Calculations on an O atom (bonded to 3 In and 1 Ga; 3.10 Å from the defect) at an O vacancy with one H 3.0 Å away (charge +1; as H on metal; the missing O was bonded to 2 In and 2 Ga; the metals nearest to the vacant site are In at 2.2 Å, Ga at 2.4 Å, Ga at 2.4 Å, In at 2.8 Å and Ga at 3.4 Å) in amorphous In-Ga oxide (In:Ga = 1:1) with r2SCAN (remark: not checked against measurements; a learned potential made the glass; without the cell's charged background, about 0.2 eV higher per unit of positive charge; with the core hole its sign may differ) yield an initial-state O 1s binding-energy shift (relative to its element's mean in the defect-free film) of 0.42 eV and an initial-state O 1s binding-energy shift (relative to the same atom without the defect) of 0.00 eV.
With r2SCAN, we obtain for an O atom (bonded to 2 Ga and 2 Zn; 2.67 Å from the defect) at interstitial H (charge -1; as H on metal; nearest metals Ga at 1.6 Å, Zn at 1.9 Å, Ga at 3.0 Å, Ga at 3.3 Å and Ga at 3.6 Å) in amorphous Ga-Zn-O with Ga:Zn = 2:1 (remark: not checked against measurements; a learned potential made the glass; usually not the lowest form at this charge; includes a lasting rearrangement of the glass; without the cell's charged background, about 0.2 eV higher per unit of positive charge; with the core hole its sign may differ) an initial-state O 1s binding-energy shift (relative to its element's mean in the defect-free film) of -0.57 eV and an initial-state O 1s binding-energy shift (relative to the same atom without the defect) of -0.14 eV.
Calculations on an O atom (bonded to 2 Ga and 2 Zn; to 1 Ga and 2 Zn without the defect; 2.74 Å from the defect) at interstitial H (charge -1; as a hydroxyl; nearest metals Ga at 2.4 Å, Zn at 2.5 Å, Zn at 2.5 Å, Ga at 2.8 Å and Ga at 3.0 Å) in amorphous Ga-Zn oxide (Ga:Zn = 1:1) with r2SCAN (remark: not checked against measurements; a learned potential made the glass; metals trap two of the electrons; without the cell's charged background, about 0.2 eV higher per unit of positive charge; with the core hole its sign may differ) yield an initial-state O 1s binding-energy shift (relative to its element's mean in the defect-free film) of 0.09 eV and an initial-state O 1s binding-energy shift (relative to the same atom without the defect) of 0.46 eV.
Calculations on an O atom (bonded to 3 In and 1 Ga; 3.61 Å from the defect) at an O vacancy (charge 0; the missing O was bonded to 3 In and 1 Ga; nearest metals In at 1.7 Å, In at 2.0 Å, Ga at 2.4 Å, In at 2.7 Å and In at 3.6 Å) in amorphous In-Ga oxide (In:Ga = 3:1) with r2SCAN (remark: not checked against measurements; a learned potential made the glass; with the core hole its sign may differ) yield an initial-state O 1s binding-energy shift (relative to its element's mean in the defect-free film) of 0.35 eV and an initial-state O 1s binding-energy shift (relative to the same atom without the defect) of -0.21 eV.
Calculations on an O atom (bonded to 3 Ga; 2.69 Å from the defect) at an O vacancy holding one H (charge +1; as H on metal; the missing O was bonded to 2 Ga; nearest metals Ga at 1.8 Å, Ga at 2.0 Å, Ga at 2.7 Å, In at 3.3 Å and In at 3.6 Å) in amorphous In-Ga-O with In:Ga = 1:2 with r2SCAN (remark: not checked against measurements; a learned potential made the glass; without the cell's charged background, about 0.2 eV higher per unit of positive charge; with the core hole its sign may differ) yield an initial-state O 1s binding-energy shift (relative to its element's mean in the defect-free film) of 0.37 eV and an initial-state O 1s binding-energy shift (relative to the same atom without the defect) of 0.21 eV.
With r2SCAN, we obtain for an O atom (bonded to 1 In and 2 Ga; 3.89 Å from the defect) at interstitial H (charge -1; as a hydroxyl; nearest metals In at 2.5 Å, Ga at 2.6 Å, Ga at 2.6 Å, In at 3.0 Å and Ga at 3.2 Å) in amorphous In-Ga oxide (In:Ga = 1:5) (remark: not checked against measurements; a learned potential made the glass; metals trap two of the electrons, and in HSE06 such forms are almost never as stable as charge +1; without the cell's charged background, about 0.2 eV higher per unit of positive charge; with the core hole its sign may differ) an initial-state O 1s binding-energy shift (relative to its element's mean in the defect-free film) of 0.26 eV and an initial-state O 1s binding-energy shift (relative to the same atom without the defect) of 0.11 eV.
With r2SCAN, we obtain for an O atom (bonded to 2 In and 1 Zn; 2.57 Å from the defect) at interstitial H (charge -1; as H on metal; nearest metals Zn at 1.7 Å, In at 1.9 Å, Zn at 2.2 Å, In at 2.5 Å and Zn at 2.9 Å) in amorphous In-Zn-O with In:Zn = 1:3 (remark: not checked against measurements; a learned potential made the glass; usually not the lowest form at this charge; without the cell's charged background, about 0.2 eV higher per unit of positive charge; with the core hole its sign may differ) an initial-state O 1s binding-energy shift (relative to its element's mean in the defect-free film) of -0.13 eV and an initial-state O 1s binding-energy shift (relative to the same atom without the defect) of -0.16 eV.
With r2SCAN, we obtain for an O atom (bonded to 2 In and 2 Zn; 3.15 Å from the defect) at interstitial H (charge -1; as H on metal; nearest metals Zn at 1.7 Å, In at 2.0 Å, Zn at 2.5 Å, In at 3.1 Å and In at 3.3 Å) in amorphous In-Zn oxide (In:Zn = 2:1) (remark: not checked against measurements; a learned potential made the glass; usually not the lowest form at this charge; includes a lasting rearrangement of the glass; without the cell's charged background, about 0.2 eV higher per unit of positive charge; with the core hole its sign may differ) an initial-state O 1s binding-energy shift (relative to its element's mean in the defect-free film) of -0.30 eV and an initial-state O 1s binding-energy shift (relative to the same atom without the defect) of -0.06 eV.
Calculations on an O atom (bonded to 3 In and 1 Ga; 1.71 Å from the defect) at an O vacancy (charge +2; the missing O was bonded to 2 In and 1 Ga; nearest metals In at 2.0 Å, In at 2.1 Å, Ga at 2.4 Å, In at 2.9 Å and Ga at 3.4 Å) in amorphous In-Ga-O with In:Ga = 2:1 with r2SCAN (remark: not checked against measurements; a learned potential made the glass; includes a lasting rearrangement of the glass; without the cell's charged background, about 0.2 eV higher per unit of positive charge; with the core hole its sign may differ) yield an initial-state O 1s binding-energy shift (relative to its element's mean in the defect-free film) of 0.05 eV and an initial-state O 1s binding-energy shift (relative to the same atom without the defect) of -0.04 eV.
Calculations on an O atom (bonded to 1 In, 1 Ga and 1 Zn; to 2 In, 1 Ga and 1 Zn without the defect; 2.39 Å from the defect) at an O vacancy holding two H (charge 0; as two H on metals; the missing O was bonded to 4 In; nearest metals In at 2.2 Å, In at 2.3 Å, In at 2.4 Å, In at 2.8 Å and Zn at 3.0 Å) in amorphous In-Ga-Zn oxide (In:Ga:Zn = 2:1:3) with r2SCAN (remark: not checked against measurements; a learned potential made the glass; with the core hole its sign may differ) yield an initial-state O 1s binding-energy shift (relative to its element's mean in the defect-free film) of -0.10 eV and an initial-state O 1s binding-energy shift (relative to the same atom without the defect) of -0.06 eV.
Calculations on an O atom (bonded to 2 In and 1 Ga; 3.78 Å from the defect) at interstitial H (charge +1; as a hydroxyl; nearest metals Ga at 2.4 Å, Ga at 2.5 Å, In at 2.7 Å, Ga at 2.9 Å and Ga at 3.0 Å) in amorphous In-Ga-Zn-O (In:Ga:Zn = 2:3:1) with r2SCAN (remark: not checked against measurements; a learned potential made the glass; without the cell's charged background, about 0.2 eV higher per unit of positive charge; with the core hole its sign may differ) yield an initial-state O 1s binding-energy shift (relative to its element's mean in the defect-free film) of 0.19 eV and an initial-state O 1s binding-energy shift (relative to the same atom without the defect) of 0.04 eV.
With r2SCAN, we obtain for an O atom (bonded to 2 Ga and 1 Zn; 2.67 Å from the defect) at an O vacancy holding one H (charge -1; as H on metal; the missing O was bonded to 1 In, 1 Ga and 1 Zn; nearest metals Ga at 1.5 Å, In at 1.8 Å, Zn at 2.3 Å, In at 3.4 Å and Ga at 3.6 Å) in amorphous In-Ga-Zn-O (In:Ga:Zn = 1:4:1) (remark: not checked against measurements; a learned potential made the glass; metals trap two of the electrons, and in HSE06 such forms are almost never as stable as charge +1; without the cell's charged background, about 0.2 eV higher per unit of positive charge; with the core hole its sign may differ) an initial-state O 1s binding-energy shift (relative to its element's mean in the defect-free film) of -0.17 eV and an initial-state O 1s binding-energy shift (relative to the same atom without the defect) of -0.14 eV.
With r2SCAN, we obtain for an O atom (bonded to 2 In and 1 Zn; to 2 In, 1 Ga and 1 Zn without the defect; 3.52 Å from the defect) at interstitial H (charge +1; as a hydroxyl; nearest metals In at 2.6 Å, In at 2.7 Å, Ga at 2.7 Å, In at 2.8 Å and In at 3.0 Å) in amorphous In-Ga-Zn-O (In:Ga:Zn = 2:1:2) (remark: not checked against measurements; a learned potential made the glass; without the cell's charged background, about 0.2 eV higher per unit of positive charge; with the core hole its sign may differ) an initial-state O 1s binding-energy shift (relative to its element's mean in the defect-free film) of -0.35 eV and an initial-state O 1s binding-energy shift (relative to the same atom without the defect) of -0.18 eV.
With r2SCAN, we obtain for an O atom (bonded to 3 In and 1 Zn; 3.01 Å from the defect) at an O vacancy (charge 0; the missing O was bonded to 2 In, 1 Ga and 1 Zn; nearest metals Ga at 1.5 Å, In at 2.1 Å, In at 2.6 Å, Zn at 2.9 Å and Zn at 3.0 Å) in amorphous In-Ga-Zn oxide (In:Ga:Zn = 3:2:1) (remark: not checked against measurements; a learned potential made the glass; with the core hole its sign may differ) an initial-state O 1s binding-energy shift (relative to its element's mean in the defect-free film) of -0.07 eV and an initial-state O 1s binding-energy shift (relative to the same atom without the defect) of -0.17 eV.
With r2SCAN, we obtain for an O atom (bonded to 3 In and 1 Ga; 3.03 Å from the defect) at interstitial H (charge +1; as a hydroxyl; nearest metals In at 2.6 Å, In at 2.6 Å, In at 2.7 Å, In at 2.7 Å and In at 2.8 Å) in amorphous In-Ga-Zn-O (In:Ga:Zn = 5:1:3) (remark: not checked against measurements; a learned potential made the glass; without the cell's charged background, about 0.2 eV higher per unit of positive charge; with the core hole its sign may differ) an initial-state O 1s binding-energy shift (relative to its element's mean in the defect-free film) of -0.07 eV and an initial-state O 1s binding-energy shift (relative to the same atom without the defect) of -0.02 eV.
Calculations on an O atom (bonded to 1 In and 3 Zn; 2.97 Å from the defect) at an O vacancy holding one H (charge +1; as H on metal; the missing O was bonded to 2 In and 2 Zn; nearest metals Zn at 1.9 Å, In at 2.3 Å, Zn at 2.6 Å, In at 2.7 Å and Zn at 3.1 Å) in amorphous In-Zn oxide (In:Zn = 1:2) with r2SCAN (remark: not checked against measurements; a learned potential made the glass; without the cell's charged background, about 0.2 eV higher per unit of positive charge; with the core hole its sign may differ) yield an initial-state O 1s binding-energy shift (relative to its element's mean in the defect-free film) of 0.24 eV and an initial-state O 1s binding-energy shift (relative to the same atom without the defect) of 0.26 eV.